First-principles data

At the PET-MAD-S 1.6 (machine-learned potential) level, Na2TlInBr4 in P2/m (62% unlike-species pairs, P2/m ordering) shows an energy relative to the P2/m order with 46% unlike pairs of 42.30 meV/atom.
At the PET-MAD-S 1.6 (machine-learned potential) level, Sc4PAsBi2 in Imma (46% unlike-species pairs, C2/m ordering) shows an energy relative to the P2/m order with 46% unlike pairs of 7.754 meV/atom.
According to HSE06 hybrid DFT, Sr4As2ClBr in Imma has an energy relative to the P2/m order with 46% unlike pairs of 46.29 meV/atom.
At the PET-OMat-S (machine-learned potential) level, Sr2LuInTe4 in Imma (46% unlike-species pairs, C2/m ordering) shows an energy relative to the P2/m order with 46% unlike pairs of 5.218 meV/atom.
According to PET-OMAD-S (machine-learned potential), Tl2YBiS4 in Cmmm (62% unlike-species pairs, P2/m ordering) has an energy relative to the P2/m order with 46% unlike pairs of 256.2 meV/atom.
According to HSE06 hybrid DFT, K2SnHfSe4 in Cmmm (62% unlike-species pairs, P2/m ordering) (remark: doubtful: it includes the strain energy of another functional's geometry) has an energy relative to the P2/m order with 46% unlike pairs of 275.4 meV/atom.
At the CAM-B3LYP level, BaSr2MgTe4 in Imma (remark: doubtful: it includes the strain energy of another functional's geometry) shows an energy relative to the P2/m order with 46% unlike pairs of 0.068 meV/atom.
According to GAM, Sr2HfZrP4 in P-1 (remark: doubtful: it includes the strain energy of another functional's geometry) has an energy relative to the P2/m order with 46% unlike pairs of 180.2 meV/atom.